Calculated properties

YRh2Si2 in I4/mmm was studied in DFT (LDA), where its density of states within about 0.2 eV of the Fermi level equals 0.459 states/eV per atom.
Within DFT-PBEsol, a (001) film of CoPt (about 9 Å thick ({10-10} on the underlying hexagonal axes)) is found to have a density of states within about 0.2 eV of the Fermi level of 1.221 states/eV per atom, a spin polarisation near the Fermi level of -68.71 % and a largest spin moment on one atom of 2.046 μB.
B11 ZrAg in P4/nmm, no. 129 was studied in rev-vdW-DF2, where its density of states within about 0.2 eV of the Fermi level equals 0.575 states/eV per atom and its mean Fermi velocity equals 4.887 10⁵ m/s.
A (010) slab of Nb1 W1 in Cmme, no. 67 (t_film = 6.9 Å) was studied in DFT-PBEsol, where its density of states within about 0.2 eV of the Fermi level equals 0.996 states/eV per atom.